compound; system; theory; remark; adsorbate-induced vacuum level shift relative to the adsorbate-free surface [eV]
hydroxylated α-cristobalite SiO2(101) (single silanols, 4.9 OH/nm²); adsorbed product of the step O-MoCl4* + NH3 → O-MoCl3(NH2)* + HCl (earlier: MoCl5 binds at O-H and loses Cl as HCl), surface coverage 0.61 nm⁻²; r2SCAN on r2SCAN+rVV10 geometries; the product may have lower forms; 0.08